DFT results

When AgAsCu2Te4 [I-4] is calculated with r2SCAN+rVV10, the bulk elastic modulus is 56 GPa.
We ran r2SCAN, against HSE06's band edges on H_i in AgO13P4Ta [P2_12_12_1] and found that its donor level below the CBM is 1.30 eV, its depth of the deepest CTL from the closest band edge is 1.30 eV and its ΔE_form(H_i, q = +1, E_F = E_VBM) for a H2 gas reservoir is -1.26 eV.
When Sb on Si's site in monoclinic Cu2SiS3 [Cc] is calculated with the study of a defect (r2SCAN, along one configuration coordinate), the FWHM of the defect emission band at room temperature is 0.30 eV and the Huang-Rhys factor of the defect is 7.8.
We ran DFT-HSE06 on MnO3V-II and found that its mean atomic volume is 10 Å3/atom.